Within r2SCAN meta-GGA, CuBSe2 in Pna21 is found to have a stiffness coefficient c<sub>11</sub> of 170 GPa, a stiffness coefficient c<sub>12</sub> of 66.6 GPa, a stiffness coefficient c<sub>13</sub> of 46.2 GPa, a stiffness coefficient c<sub>22</sub> of 173 GPa, a stiffness coefficient c<sub>23</sub> of 46.6 GPa and a stiffness coefficient c<sub>33</sub> of 208 GPa.
ordered Mg<sub>0.5</sub>Cd<sub>0.5</sub>Te in Pm was studied in r²SCAN+rVV10 and r²SCAN, where its stiffness coefficient c<sub>11</sub> equals 34.0 GPa, its stiffness coefficient c<sub>12</sub> equals 19.5 GPa, its stiffness coefficient c<sub>13</sub> equals 12.1 GPa, its stiffness coefficient c<sub>22</sub> equals 53.7 GPa, its stiffness coefficient c<sub>23</sub> equals 16.4 GPa and its stiffness coefficient c<sub>33</sub> equals 36.1 GPa.
B4C in Cm was studied in r2SCAN meta-GGA, where its stiffness coefficient c<sub>11</sub> equals 522 GPa, its stiffness coefficient c<sub>12</sub> equals 97.3 GPa, its stiffness coefficient c<sub>13</sub> equals 92.5 GPa, its stiffness coefficient c<sub>22</sub> equals 569 GPa, its stiffness coefficient c<sub>23</sub> equals 88.6 GPa and its stiffness coefficient c<sub>33</sub> equals 577 GPa.
Ag<sub>2</sub>GeHgS<sub>2</sub>Te<sub>2</sub> in C2 was studied in r²SCAN+rVV10 and r²SCAN, where its stiffness coefficient c<sub>46</sub> equals 1.8 GPa.